DFT results

r2SCAN+rVV10 gives a freestanding (001)-oriented brookite (Pbca) TiO2 film 6 cation layers thick (indexed in a 9.2 × 5.4 × 5.1 Å basis, double-sided HF adsorption, 5 per side per 50 Å² cell) (remark: not checked against measurements) a change from the bulk in the spacing between cation layers 1 and 2 (counted from the surface, mean of both faces) of 0.2 %, a change from the bulk in the spacing between cation layers 2 and 3 (counted from the surface, mean of both faces) of 0.2 % and a change from the bulk in the spacing between cation layers 3 and 4 (counted from the surface, mean of both faces) of 0.3 %.

r2SCAN+rVV10 gives a free-standing (101) film of 8 cation layers cut from polar orthorhombic (Pca21) HfO2 (polar axis c, with 3 × (O replaced by NH) on each face per 36 Å² cell) (remark: not checked against measurements; it may have no barrier to the lower form; only metastable) a change from the bulk in the spacing between cation layers 1 and 2 (counted from the polarization's positive face) of -16.7 %, a change from the bulk in the spacing between cation layers 2 and 3 (counted from the polarization's positive face) of 4.5 %, a change from the bulk in the spacing between cation layers 3 and 4 (counted from the polarization's positive face) of 5.1 %, a change from the bulk in the spacing between cation layers 4 and 5 (counted from the polarization's positive face) of 1.6 %, a change from the bulk in the spacing between cation layers 5 and 6 (counted from the polarization's positive face) of 2.1 % and a change from the bulk in the spacing between cation layers 6 and 7 (counted from the polarization's positive face) of 6.6 %.

r2SCAN+rVV10 gives a free-standing Hf0.5Zr0.5O2 slab (parent phase: tetragonal P42/nmc, orientation: (112), cation layers: 8) (cations ordered in alternating Hf and Zr planes, 2 H2O added to each face of the 37 Å² surface cell, Miller indices for a 3.6 × 3.6 × 5.2 Å cell) (remark: not checked against measurements; it may have no barrier to the lower form; only metastable) a change from the bulk in the spacing between cation layers 1 and 2 (counted from the surface, mean of both faces) of -8.6 %, a change from the bulk in the spacing between cation layers 2 and 3 (counted from the surface, mean of both faces) of 3.6 %, a change from the bulk in the spacing between cation layers 3 and 4 (counted from the surface, mean of both faces) of 1.0 % and a change from the bulk in the spacing between cation layers 4 and 5 (counted from the surface, mean of both faces) of -2.9 %.

r2SCAN+rVV10 predicts that an unsupported (111) nanosheet comprising 5 cationic layers of orthorhombic Pca21-ZrO2 (polarization along c, 2 OH⁻ adsorbed on the positive surface and 2 H⁺ on the negative surface per 46 Å² cell) (remark: not checked against measurements) has a change from the bulk in the spacing between cation layers 1 and 2 (counted from the polarization's positive face) of -0.8 %, a change from the bulk in the spacing between cation layers 2 and 3 (counted from the polarization's positive face) of -2.5 %, a change from the bulk in the spacing between cation layers 3 and 4 (counted from the polarization's positive face) of -2.4 % and a change from the bulk in the spacing between cation layers 4 and 5 (counted from the polarization's positive face) of -0.8 %.

r2SCAN+rVV10 gives a free-standing (0001) film of 4 cation layers cut from wurtzite (P63mc) AlN (2×2 cell, with 3 × (OH⁻ added on the positive face and H⁺ added on the negative face) per 33 Å² cell) (remark: not checked against measurements) a change from the bulk in the spacing between cation layers 1 and 2 (counted from the polarization's positive face) of 11.9 %, a change from the bulk in the spacing between cation layers 2 and 3 (counted from the polarization's positive face) of 0.1 % and a change from the bulk in the spacing between cation layers 3 and 4 (counted from the polarization's positive face) of 0.5 %.

r2SCAN+rVV10 predicts that a β-Ga2O3 film (C2/m phase, (001) orientation, free-standing, 4 cation layers) (pristine surface, indexed using lattice parameters 12.2, 3.0 and 5.8 Å) (remark: this method missed its lab check; it may have no barrier to the lower form; only metastable) has a change from the bulk in the spacing between cation layers 1 and 2 (counted from the face with the higher vacuum level) of 1.5 %, a change from the bulk in the spacing between cation layers 2 and 3 (counted from the face with the higher vacuum level) of 2.1 % and a change from the bulk in the spacing between cation layers 3 and 4 (counted from the face with the higher vacuum level) of 6.1 %.